{"formula": "In-Ga-Zn oxide (amorphous, 3:1:2 metal atomic ratio)", "case": "In atom (neighbours O at 2.11, 2.11, 2.14, 2.17 and 2.19 Å; H at 2.40 Å; nearest metal In at 3.16 Å; 2.4 Å from the defect) at interstitial H (charge 0; as H on metal; nearest metals In at 2.4 Å, Zn at 2.7 Å, Zn at 2.8 Å, Zn at 3.0 Å and In at 3.1 Å)", "xc": "LAK on r2SCAN geometries", "remark": "a learned potential made the glass; the structure isn't a minimum in HSE06; the isotropic part lacks core polarization; this form is never the stable one in HSE06", "isotropic hyperfine parameter a for In-115 [MHz]": -190, "principal ¹¹⁵In hyperfine coupling constant of least magnitude [MHz]": -186, "¹¹⁵In A-tensor principal value (middle by absolute value) [MHz]": -190, "principal hyperfine parameter Aii of ¹¹⁵In (largest in magnitude) [MHz]": -194}
{"formula": "bare a-HfO2", "case": "etch step CH3Cl(g) → CH3 (on 1 O) + Cl (on 1 Hf) (CH3Cl breaking its C-Cl bond), 1.19 nm² cell", "xc": "r2SCAN+rVV10", "remark": "one patch of a glass that a learned potential made", "r(Cl-C) at the TS, bond broken [Å]": 2.34, "ν_imag of the transition state (lower bound) [cm⁻¹]": 490}
{"formula": "isolated Li⁰–Ba⁰ atom pair", "case": "lowest electronic state found, head-on collision, by centre-of-mass energy", "xc": "scalar-relativistic LDA", "remark": "not checked against measurements", "classical turning point at 1000 eV [Å]": 0.3447, "classical turning point at 3000 eV [Å]": 0.2103}
{"formula": "interstitial H near the Si(111)/Si3N4 interface", "case": "3.3 Å into the amorphous Si3N4 from interface 1, bonded to 1 N at charge +1, bonded to 1 Si at charge -1", "xc": "r²SCAN", "remark": "one site in one model; one charge is only metastable; the same calculation in HSE06 missed its lab check", "Et − Ev (+1/-1), Si [eV]": 0.90}
{"formula": "an O vacancy with added H near the interface of amorphous SiO2 on amorphous InGaZnO4 (model 2)", "case": "0.5 Å into the amorphous InGaZnO4 from interface 2", "xc": "HSE06", "remark": "one site in one model; the defect moves or rebonds away from this site; a lower structure may be missing; the passivant doesn't stay bonded at the defect; binding against interstitial H probably comes from the glass's unlike sites, not an attraction; includes a wider rearrangement of the stack; not checked against measurements", "E_bind (> 0 if bound) relative to interstitial H 5.0 Å into amorphous SiO2, EF at mid-gap (a-InGaZnO4) [eV]": 0.36}
{"formula": "otherwise chlorine-covered silicon (001)-(2×1) surface", "case": "reaction SiCl2(g) → SiCl2* (addition to dangling bonds; the Si atom bridges the two sites) at the two atoms of one dimer (bare Si and bare Si), 2.36 nm² cell", "xc": "HSE06-D3(BJ)//r2SCAN+rVV10 with a ωB97M-V cluster correction", "remark": "r2SCAN+rVV10 missed its lab check on barriers; a barrierless path may exist; a lower path may exist; the saddle may be that of another motion", "activation barrier from the adsorbed state [eV]": 0.19, "ΔETS with reactants at infinite separation as reference [eV]": -1.34, "barrier for the reverse reaction [eV]": 0.92}
{"formula": "bare Ru(0001) slab", "case": "O atom (in CO; bonded to C) of the adsorbed product of the step Ru(dmbd)(CO)3 → Ru(dmbd)(CO)2* + CO* (dmbd = 2,3-dimethylbutadiene), coverage 0.99 per nm²", "xc": "RPBE ΔSCF on r2SCAN+rVV10 geometries", "remark": "its lab check passed, but had no case like this; the product may have lower forms", "O 1s BE (vs. EF, one-point calibration to experiment) [eV]": 530.29}
{"formula": "bare RuAl(110)", "case": "C atom (bonded to O and W; one of 3 alike) of intact adsorbed W(CO)6, coverage 1.00 per nm²", "xc": "r2SCAN on r2SCAN+rVV10 geometries", "remark": "at best metastable, as a reacted form is lower", "ground-state Bader charge of C [e]": 0.91, "q_Bader(C) with the core hole (hole charge included) [e]": 0.25, "number of electrons gained by the adsorbate on core-hole formation from Bader analysis, which overestimates the charge transfer": 0.91, "range of initial-state C 1s core-level shifts among like atoms (max − min) [eV]": 0.15}
{"formula": "gaseous Nb(OMe)2", "case": "name: dimethoxoniobium", "xc": "ωB97M-V//ωB97X-D3(BJ)", "remark": "the doublet is spin-contaminated, so the true gap may differ much", "electronic spin-state splitting E_doublet − E_quartet [eV]": 0.44}
{"formula": "W", "sg": "Im-3m, cubic", "case": "in shear on (112) along [11-1], other stresses relaxed", "xc": "RPBE", "remark": "past the first instability in r2SCAN", "shear component of the Cauchy stress at an imposed shear strain of 31.5% [GPa]": 24.4, "shear component of the Cauchy stress at an imposed shear strain of 35% [GPa]": 25.2, "shear component of the Cauchy stress at an imposed shear strain of 38.5% [GPa]": 25.2, "shear component of the Cauchy stress at an imposed shear strain of 42% [GPa]": 24.5}
{"formula": "SiO2 on Si(110)", "case": "Si atom (bonded to 1 O at 1.88 Å and 3 Si at 2.34 to 2.37 Å; 2.5 Å from the defect's centre; 0.8 Å into the Si from the interface) at interstitial H (charge +1; 1.3 Å into the amorphous SiO2 from the interface) in a stack", "xc": "HSE06 ΔSCF", "remark": "atoms' shifts narrowly missed their lab check; one small model of the interface; the frozen core made Si's shifts 12% too large in test molecules", "Si 2p binding energy shift with respect to the average in the interior of defect-free silicon [eV]": 1.69}
{"formula": "elementary step C2H2* + O* → CHC* + OH* on Cu(111)", "xc": "rev-vdW-DF2", "stretched C-H bond length in the TS geometry (bond breaking) [Å]": 1.32, "forming H-O bond distance at the TS [Å]": 1.34, "magnitude of the imaginary vibrational wavenumber at the saddle point, slab kept rigid [cm⁻¹]": 1471, "net Bader charge on the adsorbate in the activated complex [e]": -1.31, "ΔZPE‡ (forward) [eV]": -0.16}